According to optB88-vdW//rev-vdW-DF2, CH2C(O)CHCHCH* + O* -> CH2C(O)CHCCH* + OH* on Mo (110) (remark: not checked against measurements) has a reaction energy (each species adsorbed separately) of 0.70 eV.